Simulation summary

optB88-vdW//r2SCAN+rVV10 gives the reaction Hf(NMe2)4 → Hf(NMe2)3* + NMe2* (Hf(NMe2)4 = tetrakis(dimethylamido)hafnium) at a full inhibitor layer of 3-hexyne (bound by hexyne → C6H9* + ½ H2; 3.0 per nm²), less one molecule per cell, on clean platinum (111) surface (1.67 nm² surface unit cell) (remark: not checked against measurements) a reaction energy (from the separated reactants to the adsorbed products) of 0.44 eV.